Computed values

The reaction OH* + Hthd → thd* + H2O (Hthd = 2,2,6,6-tetramethyl-3,5-heptanedione (enol)) on amorphous Al2O3 with 7.2 OH per nm² (2.22 nm² cell, gas at 10 Pa) was studied in transition-state theory on optB88-vdW//r2SCAN+rVV10 (remark: not checked against measurements; one patch of a glass that a learned potential made; the slab has a lower form), where its Arrhenius activation energy of desorption of the gaseous product (250 °C) equals 0.62 eV and its log10 of the rate constant of desorption of the gaseous product in s⁻¹ (250 °C) equals 10.9.